SiH3SiH2 adsorbed on F-precovered Rh(111) with 9.9 F atoms per nm², 1.01 nm² surface supercell
functional: r2SCAN+rVV10//rev-vdW-DF2
remark: the same calculation in rev-vdW-DF2 missed its lab check on clean surfaces; the slab's lower magnetic state isn't used
energy of formation from SiH4(g) and H2(g): -2.55 eV

AlH(CH3) adsorbed on Al/Cu-terminated θ-CuAl2(101)
functional: r2SCAN+rVV10//rev-vdW-DF2
remark: the same calculation in rev-vdW-DF2 missed its lab check
E_f relative to Al(s) and CH4(g): 0.06 eV

interstitial O in amorphous InGaZnO4 of low density (5.53 g/cm³), at a site where it rests at charge 0 as a peroxide ion, with O bonded to Ga at 1.86 Å, and O bonded to Zn at 2.12 Å, Zn at 2.14 Å, In at 2.22 Å, Fermi level at the conduction band minimum, against ½O2
functional: HISS
remark: a learned potential made the glass; not checked against measurements, and a related check on crystals missed; a single hole may be bound too weakly; one site in one model
formation energy in charge state -1: -0.54 eV

interstitial H near the interface of amorphous La2O3 on amorphous SiO2, 3.0 Å into the amorphous La2O3 from interface 2, bonded to 1 La + 1 O at charge +1, bonded to 3 La at charge -1, Fermi level at the VBM of amorphous La2O3, against H2 molecules
functional: HISS
remark: one site in one model; the H stays a proton, with its electrons on the stack's own atoms; not converged with the cell's size; not checked against measurements
defect formation energy in charge state 0: 1.39 eV

O_i point defect near the interface of a-HfO2 on a-Al2O3, 4.4 Å inside amorphous HfO2 from interface 2, 1×Hf + 2×O bonding in charge state +2, 3×Hf in charge state -2, Fermi level at VBM(a-HfO2), μ referenced to gas-phase O2
functional: r²SCAN
remark: one site in one model; not checked against measurements
defect formation energy in charge state +1: 0.77 eV
defect formation energy in charge state 0: 0.70 eV

O_i point defect near the interface of a-Al2O3 on a-InGa3Zn2O8, 2.2 Å into the amorphous InGa3Zn2O8 from interface 1, bonded to 1 Al + 1 In + 1 Zn at charge +2, bonded to 2 Al + 1 Ga + 1 Zn at charge -2, Fermi level at the VBM of amorphous InGa3Zn2O8, against O2 molecules
functional: HISS
remark: one site in one model; not converged with the cell's size; its depth differs with its charge; not checked against measurements
defect formation energy in charge state -1: 4.34 eV

Ru(tmm)(CO) adsorbed on Al/Ru-terminated RuAl(110), tmm: trimethylenemethane
functional: RPBE//rev-vdW-DF2
remark: the same calculation in rev-vdW-DF2 missed its lab check
E_f (vs. Ru(s), CH4(g), H2O(g), H2(g)): 6.33 eV

CH2 on CH3/Ir(211) at a precoverage of 8.2 CH3/nm², 1.09 nm² surface supercell
functional: rev-vdW-DF2
remark: this method missed its lab check on clean surfaces; the layer rearranges into a higher form than its reference, and a lower one may exist
energy of formation from CH4(g) and H2(g): 1.30 eV
adsorption energy difference from the bare surface (positive if weaker): 1.23 eV

F on O's site in amorphous Ga-Zn oxide (Ga:Zn = 2:1), mean over 3 sites with 2 Ga + 1 Zn around the defect's anion, Fermi level at the conduction band minimum, against ½F2 and ½O2
functional: HSE06
remark: a learned potential made the glass; not checked against measurements
formation energy in charge state -1: 0.19 eV

HCO adsorbed on Mo(110) precovered with 12.5 CO per nm², 1.12 nm² cell
functional: rev-vdW-DF2
remark: this method missed its lab check on clean surfaces
E_f [CH4(g)/H2O(g)/H2(g) reference]: 1.50 eV
adsorption energy difference from the bare surface (positive if weaker): 1.31 eV

interstitial O atom close to the interface between SiO2 and 4H-SiC(11-20), in a-SiO2, 0.8 Å from interface 1, nearest neighbours 2 Si (q = +1) and 2 Si (q = -2), E_F at the top of the 4H-SiC valence band, vs. O2 molecules
functional: HISS
remark: one site in one model; the defect moves or rebonds away from this site; not checked against measurements
defect formation energy in charge state 0: 0.52 eV

an O vacancy near the interface of Hf0.5Zr0.5O2/SiO2 on Si(001), 2.6 Å into the amorphous SiO2 from interface 4, the lower (001) face of Si against SiO2, at a site bonded to 2 Si, Fermi level at the VBM of Si, against O2 molecules
functional: HISS
remark: one site in one model; includes a wider rearrangement of the stack; not converged with the cell's size; not checked against measurements
defect formation energy in charge state +2: 5.54 eV
defect formation energy in charge state 0: 5.85 eV

oxygen interstitial defect in a-In-Zn-O, In/Zn = 1/3, at a site where it rests at charge 0 as a peroxide ion, with O bonded to Zn at 2.01 Å, Zn at 2.09 Å, In at 2.21 Å, and O bonded to Zn at 1.97 Å, In at 2.15 Å, Fermi level at the conduction band minimum, against ½O2
functional: DD-PBE0
remark: a learned potential made the glass; not checked against measurements, and a related check on crystals missed; one site in one model
formation energy in charge state 0: 0.73 eV
formation energy in charge state -2: -0.80 eV

Cl_O in amorphous In-Zn oxide (In:Zn = 1:5), O position with first-shell In at 2.04, 2.08, 2.13 Å in the undefected host, E_F at the CB minimum, (1/2)Cl2 and (1/2)O2 as energy references
functional: HISS
remark: a learned potential made the glass; not checked against measurements; one site in one model; the ion has left its site, so it's more like an interstitial near a neutral vacancy
formation energy in charge state -1: 1.76 eV

interstitial H in the SiO2/Si(001) interface region, in a-SiO2, 0.6 Å from interface 1, bonded to 2 Si when q = +1 and to 1 Si when q = -1, E_F − E_VBM(Si) = 0, H2 molecular reference
functional: HISS
remark: one site in one model; not checked against measurements
defect formation energy in charge state -1: 2.44 eV

atomic Al adsorbed on Al/Rh-terminated RhAl(110) precovered with 5.9 P per nm², 1.01 nm² surface supercell
functional: RPBE//rev-vdW-DF2
remark: the same calculation in rev-vdW-DF2 missed its lab check on clean surfaces; the surface itself rearranges
formation energy relative to Al(s): -0.54 eV
adsorption energy difference from the bare surface (positive if weaker): -0.18 eV

HfCp2N adsorbed on Hf/N-terminated HfN(100)
functional: optB88-vdW//rev-vdW-DF2
remark: the same calculation in rev-vdW-DF2 missed its lab check; an adsorbate's ring lies on the surface, and has nearly left its metal
E_f (vs. Hf(s), CH4(g), NH3(g), H2(g)): 7.42 eV

CH2NCH adsorbed on Al/Cu-terminated η2-CuAl(001) (axes b < c < a)
functional: RPBE//rev-vdW-DF2
remark: the same calculation in rev-vdW-DF2 missed its lab check
E_f [CH4(g)/NH3(g)/H2(g) reference]: 3.15 eV

HCO adsorbed on O-precovered Ru(0001) with 9.8 O atoms per nm², 1.02 nm² surface supercell
functional: rev-vdW-DF2
remark: this method missed its lab check on clean surfaces
E_f [CH4(g)/H2O(g)/H2(g) reference]: 1.64 eV

CHCHCHC adsorbed on Ru/Si-terminated CsCl-type RuSi(110) precovered with 14.4 Si per nm², 0.97 nm² cell
functional: optB88-vdW//rev-vdW-DF2
remark: the same calculation in rev-vdW-DF2 missed its lab check on clean surfaces; the surface itself rearranges
energy of formation from CH4(g) and H2(g): 4.43 eV
adsorption energy difference from the bare surface (positive if weaker): -0.68 eV

single H atom on IrAl(110) (Al/Ir termination) with 8.8 preadsorbed CH3 per nm², 1.02 nm² surface supercell
functional: optB88-vdW//rev-vdW-DF2
remark: the same calculation in rev-vdW-DF2 missed its lab check on clean surfaces
ΔE_f (vs. H2(g)): -0.29 eV
adsorption energy difference from the bare surface (positive if weaker): 0.28 eV

Ni(tmeda) adsorbed on Si-terminated NiSi2(111) precovered with 5.2 Cl per nm², 1.15 nm² cell, tmeda: tetramethylethylenediamine
functional: RPBE//rev-vdW-DF2
remark: the same calculation in rev-vdW-DF2 missed its lab check on clean surfaces
E_f (vs. Ni(s), CH4(g), NH3(g), H2(g)): 6.44 eV
adsorption energy difference from the bare surface (positive if weaker): -0.26 eV

SiHCl2 adsorbed on Si-terminated tetragonal MoSi2(112) precovered with 3.6 (Cp) per nm², 1.65 nm² surface supercell
functional: optB88-vdW//rev-vdW-DF2
remark: the same calculation in rev-vdW-DF2 missed its lab check on clean surfaces; the layer rearranges into a higher form than its reference, and a lower one may exist; the search may have missed a lower arrangement of the layer
E_f [HCl(g)/SiH4(g)/H2(g) reference]: -1.73 eV

interstitial O in amorphous In-Ga-Zn oxide (In:Ga:Zn = 3:1:2), at a site where it rests at charge 0 as a peroxide ion, with O bonded to Zn at 1.99 Å, In at 2.29 Å, In at 2.36 Å, and O bonded to In at 2.15 Å, In at 2.48 Å, Fermi level at the conduction band minimum, against ½O2
functional: HISS
remark: a learned potential made the glass; not checked against measurements, and a related check on crystals missed; one site in one model
formation energy in charge state 0: 1.19 eV
formation energy in charge state -2: -1.59 eV